Computed values

LiBa2RuO6 (Fm-3m), Sr substituting for Ba, 1 in 8 by HSE → near-Fermi-level density of states (DOS, window half-width ≈ 0.4 eV) 0.048 states/eV per atom, electron spin polarization in an energy window around EF 90.53 %, M_tot per cell 4 Bohr magnetons, highest spin moment of any atom 0.581 Bohr magnetons
ZrTaSi (P4/nmm) by rev-vdW-DF2 → near-Fermi-level density of states (DOS, window half-width ≈ 0.4 eV) 0.445 states/eV per atom
cubic aluminum monotelluride (Fm-3m) by HSEsol → near-Fermi-level density of states (DOS, window half-width ≈ 0.4 eV) 0.308 states/eV per atom
pašavaite (Pd3Pb2Te2), point defect Mo_Pd (9-fold site), 1-in-12 replacement by optPBE-vdW → near-Fermi-level density of states (DOS, window half-width ≈ 0.4 eV) 0.453 states/eV per atom
tetragonal CaCoSb2 (P4/nmm), point defect Au_Co, 1-in-8 replacement by r²SCAN (remark: doubtful) → near-Fermi-level density of states (DOS, window half-width ≈ 0.4 eV) 0.484 states/eV per atom, M_tot per cell 8.168 Bohr magnetons
hexagonal Ni3InSn2 (P6/mmm), point defect Mg_In, 1-in-6 replacement by HSE → near-Fermi-level density of states (DOS, window half-width ≈ 0.4 eV) 0.282 states/eV per atom
BaCuS2 (P4/mmm) by r²SCAN → near-Fermi-level density of states (DOS, window half-width ≈ 0.4 eV) 0.327 states/eV per atom, arithmetic mean of the Voigt and Reuss shear moduli 28.97 GPa, VRH Young's modulus 74.38 GPa, C11 119.3 GPa, C12 54.53 GPa, C13 23.93 GPa
tetragonal La9Ru4In5 (I4/mmm), point defect Zn_In (8-fold site), 1-in-10 replacement by r2SCAN+SOC → near-Fermi-level density of states (DOS, window half-width ≈ 0.4 eV) 0.741 states/eV per atom
hexagonal MgMn6P4 (P-6m2) by r2SCAN+rVV10 → near-Fermi-level density of states (DOS, window half-width ≈ 0.4 eV) 0.424 states/eV per atom, electron spin polarization in an energy window around EF -0.62 %, highest spin moment of any atom 2.844 Bohr magnetons
Y4Co4InGa (P4/m) by LDA → near-Fermi-level density of states (DOS, window half-width ≈ 0.4 eV) 0.958 states/eV per atom, electron spin polarization in an energy window around EF -7.56 %, highest spin moment of any atom 0.266 Bohr magnetons
SrPdIn4 (P21/m), Ni substituting for Pd, 1 in 4 by r2SCAN+rVV10 → near-Fermi-level density of states (DOS, window half-width ≈ 0.4 eV) 0.368 states/eV per atom
Ba8Mg (I4/mmm) by GGA-PBEsol → near-Fermi-level density of states (DOS, window half-width ≈ 0.4 eV) 1.418 states/eV per atom
cubic TcSi (P213), point defect Pb_Si, 1-in-16 replacement by GGA-PBEsol → near-Fermi-level density of states (DOS, window half-width ≈ 0.4 eV) 0.698 states/eV per atom
tetragonal NbRu3Ge2 (P4/mmm), point defect V_Ge^{0}, cell size N_atoms = 24 by HSEsol → near-Fermi-level density of states (DOS, window half-width ≈ 0.4 eV) 0.420 states/eV per atom
monoclinic BaAuSbSe3 (P21/m) by r²SCAN → near-Fermi-level density of states (DOS, window half-width ≈ 0.4 eV) 0.101 states/eV per atom
tetragonal Ta4Al5 (I4/mmm), point defect H_i^{0}, cell size N_atoms = 27 by HSE12s → near-Fermi-level density of states (DOS, window half-width ≈ 0.4 eV) 0.320 states/eV per atom
trigonal Sc6RhTe2 (P31m), point defect Rh_Sc^{0} (14-fold site), cell size N_atoms = 27 by GGA-PBEsol → near-Fermi-level density of states (DOS, window half-width ≈ 0.4 eV) 0.944 states/eV per atom
hexagonal Sn2GeSi (P63mc), point defect Sb_Sn (next to 1 Ge and 3 Sn), 1-in-16 replacement by r2SCAN+SOC → near-Fermi-level density of states (DOS, window half-width ≈ 0.4 eV) 0.236 states/eV per atom
Mn3Ni (I4/mmm), Mo substituting for Mn (site 1 of 2), 1 in 24 by r²SCAN (remark: doubtful) → near-Fermi-level density of states (DOS, window half-width ≈ 0.4 eV) 0.639 states/eV per atom, electron spin polarization in an energy window around EF -25.01 %, M_tot per cell 34.04 Bohr magnetons, highest spin moment of any atom 3.711 Bohr magnetons
tetragonal Fe2PtPdSi2 (P4mm), point defect Cr_Fe, 1-in-8 replacement by AM05 → near-Fermi-level density of states (DOS, window half-width ≈ 0.4 eV) 0.736 states/eV per atom, electron spin polarization in an energy window around EF -48.51 %, M_tot per cell 15.44 Bohr magnetons, highest spin moment of any atom 2.115 Bohr magnetons
tetragonal YFeB (P4/nmm), point defect Y_Fe^{0}, cell size N_atoms = 24 by r²SCAN → near-Fermi-level density of states (DOS, window half-width ≈ 0.4 eV) 0.642 states/eV per atom, electron spin polarization in an energy window around EF -15.69 %, M_tot per cell 10.67 Bohr magnetons, highest spin moment of any atom 2.117 Bohr magnetons
tetragonal MnNi2Zn (P4/mmm), point defect Ni_Mn^{0}, cell size N_atoms = 32 by r²SCAN → near-Fermi-level density of states (DOS, window half-width ≈ 0.4 eV) 0.388 states/eV per atom, electron spin polarization in an energy window around EF -18.25 %, M_tot per cell 36.13 Bohr magnetons, highest spin moment of any atom 3.795 Bohr magnetons
Mg4Ag2Cu (R-3m), neutral Mg vacancy (13-fold site), 28-atom cell by r²SCAN → near-Fermi-level density of states (DOS, window half-width ≈ 0.4 eV) 0.321 states/eV per atom
orthorhombic SnSi5C4Ge2 (Pmm2), point defect V_Si^{0} (site 5 of 5), cell size N_atoms = 48 by GGA-PBEsol → near-Fermi-level density of states (DOS, window half-width ≈ 0.4 eV) 0.107 states/eV per atom